| crystal | space group | theory | energy of mixing from GaSb and AlSb in the F-43m structure [meV/atom] |
|---|---|---|---|
| ordered Al0.5Ga0.5Sb | #115 | r2SCAN | 3.981 |